Calculated properties

At the HSE06 level, a BaMgO2(001) slab in Pnma, no. 62 (6.0 Å film) shows an ionization potential (IP) of 5.65 eV.
According to HISS, a lithium gallium oxide(110) slab in I-42d, no. 122 (6.3 Å film) has an ionization potential (IP) of 8.01 eV.
According to LDA, a vacancy-ordered double perovskite rubidium hexabromopalladate(110) slab (14.6 Å film) has an ionization potential (IP) of 6.58 eV.
At the rev-vdW-DF2 level, an AgBrH3N(010) slab in P2_1/m, no. 11 (11.8 Å film) shows an ionization potential (IP) of 5.35 eV.
At the LDA level, a strontium selenite(100) slab in Pnma, no. 62 (12.5 Å film) shows an ionization potential (IP) of 5.88 eV.
At the HSE06 level, a F3HgNa(11-20) slab in R3c, no. 161 (5.9 Å film) shows an ionization potential (IP) of 8.27 eV.
According to LDA, a sheet of O6Sb2U in C2/m, no. 12 (2 layers) has an ionization potential (IP) of 6.22 eV.
According to HSE06, an AsHLi2Sr(100) slab in Cmcm, no. 63 (4.2 Å film) has an ionization potential (IP) of 3.90 eV.
At the LDA level, a sheet of Hf3PtSe8 in C2/m (2 layers) shows an ionization potential (IP) of 5.50 eV.
At the HISS+SOC level, a sheet of tungsten telluride shows an ionization potential (IP) of 4.66 eV.
According to HSE12, a BaO6RuV(11-20) slab in P312, no. 149 (5.1 Å film) (remark: not the ground state) has an ionization potential (IP) of 7.29 eV.
According to optB88-vdW, a lithia(110) slab in P4_2/mnm, no. 136 (9.1 Å film) has an ionization potential (IP) of 3.12 eV.
According to LDA, a sheet of CdPSe2S has an ionization potential (IP) of 5.68 eV.
According to rVV10, a sheet of Mo3Se10W2 in Cm, no. 8 (1 layer) has an ionization potential (IP) of 5.36 eV.
According to HSE06, an In5P4Sb(010) slab in Cm, no. 8 (6.4 Å film) has an ionization potential (IP) of 5.44 eV.
According to TM, an As2BaCaZn(110) slab in Cmc2_1, no. 36 (16.7 Å film) has an ionization potential (IP) of 2.86 eV.